zirconium nitride (space group I4/mmm), substitutional Hf on the Zr site, biaxial ε_∥ = -0.75% on (001), doping level 1/16
functional: DFT (PBE)
unit-cell parameter a: 3.224 Å
cell length c: 4.607 Å
average distance from the dopant site to its 6 nearest neighbors: 2.252 Å
volume change per atom: -0.111 %

MgSn2Zn9O12 (space group P31m)
functional: DFT (PBEsol)
average volume per atom: 12.8 Å³/atom

(010) MnP-type platinum monogermanide surface (space group Pnma), 9.2 Å thin film
functional: DFT (PBEsol)
electron work function: 4.93 eV

(11-20) C2Si surface (space group P3m1), 7.3 Å thin film
functional: WC
calculated energy gap: 0.00 eV